WC (P-6m2), WC-type structure, in uniaxial strain normal to (11-20), lateral lattice held
functional: r2SCAN
in-plane normal stress (along [0001], at the highest stress, positive in tension): 20.0 GPa
in-plane normal stress (perpendicular to [0001] in the plane, at the highest stress, positive in tension): 35.1 GPa
shortest W-C distance (among the unstrained crystal's neighbours, at the highest stress): 2.18 Å
longest W-C distance (among the unstrained crystal's neighbours, at the highest stress): 2.49 Å